Computed values

Calculations on atomic H adsorbed on Ir(111) precovered with 2.9 PF3 per nm² (1.03 nm² cell) with rev-vdW-DF2 yield a net Bader charge on the adsorbate of -0.06 e, a work function change on adsorption of -0.01 eV and a highest harmonic wavenumber of the adsorbate of 2119 cm-1. With HISS, we obtain for V_O-S_O in baddeleyite-type HfO2 (3-fold Hf-coordinated O site (mean distance 2.08 Å) and 3-fold Hf-coordinated O site (mean distance 2.08 Å), total magnetic moment 1 μB for q = +3 and 0 μB for q = +2, metastable configuration for q = +3) (remark: it has rearranged away from the named sites; one charge is never the lowest (negative U); such values missed their lab check) a vertical emission energy if radiative (electron capture at charge +3) of 4.06 eV and a vertical photoionization energy (electron release from charge +2) of 6.53 eV. Calculations on the aqueous cleavage of the Si-Ge bond of Si(GeH3)3-GeH3 (a cluster model of SiGe) by F⁻ with NH4⁺ (3 further explicit waters, etchant at 1 mol/L, its parts already together, associative path) with ωB97M-V/C-PCM//B3LYP-D4 (remark: this method missed its lab check; ωB97M-V's barriers for Ge and SiGe are far above those from measured etch rates) yield a Gibbs energy barrier at 25 °C (largest rise from the reactants or any minimum reached first) of 116.0 kJ/mol and a log10 of the Eyring rate per bond in s⁻¹ (25 °C, 1 mol/L of preassociated etchant) of -7.5. With rev-vdW-DF2, we obtain for an ordered monolayer of the carboxylic acid C12H22O2 (R-COOH → RCOO* + H*, R = undec-10-enyl, H* on a surface anion) on pristine AlN(10-10) (2.59 × 10¹⁴ molecules/cm², 2 per cell) (remark: this kind of calculation missed its lab check; such changes were mostly too negative) a change in work function on coating (the step in the vacuum level, with no band bending) of -1.19 eV. With transition-state theory with Eckart tunneling on ωB97M-V//ωB97X-D3(BJ), we obtain for the gas-phase reaction between Si(OCH3)4 and CH3 yielding Si(OCH2)(OCH3)3 and CH4 by abstraction a log10 of the rate constant in cm³ molecule⁻¹ s⁻¹ (100 °C, high-pressure limit) of -18.3, a log10 of the rate constant in cm³ molecule⁻¹ s⁻¹ (200 °C, high-pressure limit) of -17.3, a log10 of the rate constant in cm³ molecule⁻¹ s⁻¹ (300 °C, high-pressure limit) of -16.6 and a log10 of the rate constant in cm³ molecule⁻¹ s⁻¹ (400 °C, high-pressure limit) of -16.0. Calculations on the reaction Ga-O + HBr → Ga-Br + H-O of one molecule with one Ga-O bond in InGaZnO4 (amorphous) (at one 1.87 Å bond of the attacked GaO5 unit, selected for low transition-state energy, the leaving O bound to 2 Ga and 1 Zn at 115° and 123° from the bond) with PBE0-D3(BJ) on r²SCAN+rVV10 geometries (remark: a learned potential made the glass; the molecule falls apart with no barrier; the attacked bond doesn't fully break) yield a theoretical gap of the cell at Γ (in the product) of 3.25 eV. With r²SCAN, we obtain for AlAs [F-43m, No. 216] (hydrostatic pressure fixed at 4 GPa) a lattice constant a of 5.586 Å. Experiment gives AlAs (zincblende, F-43m) at ambient pressure a = 5.661 Å (298 K). Calculations on a 4-layer stack of WSi2N4 in AbBcBbA BcCaCcB CaAbAaC BcCaCcB stacking (sites lettered from the bottom, anions in capitals) with r²SCAN+rVV10 (remark: not checked against measurements) yield a share of the conduction band minimum on layer 1 from the bottom of 0.00 %, a share of the conduction band minimum on layer 2 from the bottom of 0.00 %, a share of the conduction band minimum on layer 3 from the bottom of 100 % and a share of the conduction band minimum on layer 4 from the bottom of 0.00 %. Calculations on CHOH adsorbed on a (110) molybdenum surface already carrying 2.3 ethylcyclopentadienyl ligands per square nanometer (slab area 1.75 × 10⁻¹⁴ cm² per cell) with optB88-vdW//rev-vdW-DF2 (remark: the same calculation in rev-vdW-DF2 missed its lab check on clean surfaces; an adsorbed state may be short-lived; the clean surface's cell may differ in width) yield a change in adsorption energy from the clean surface (positive if weaker) of 0.22 eV. With rev-vdW-DF2, we obtain for Sn/1T-ZrS2 monolayer (single adatom) (remark: the same calculation in r2SCAN+rVV10 missed its lab check on barriers) a hopping diffusion barrier in the easiest direction of 0.420 eV. With HSE, we obtain for an erbium substitutional on germanium in ordered GeSe$_{0.75}$S$_{0.25}$ [#2] (an ordered alloy, on the 2i site with 1 S + 2 Se neighbours at a mean 2.53 Å) a distance from the Er atom to its nearest neighbour, S (charge +1) of 2.73 Å and a displacement of the Er atom from the lattice site (charge +1) of 0.45 Å. Calculations on the adsorbed product of the step TiCl4 → TiCl3* + Cl* on bare (110)-oriented surface of rutile-structured TiO2 (adsorbate coverage of 0.87 per nm²) with r²SCAN on r²SCAN+rVV10 geometries (remark: the product may have lower forms) yield a shift of the vacuum level by the adsorbate (relative to the adsorbate-free surface) of 0.44 eV.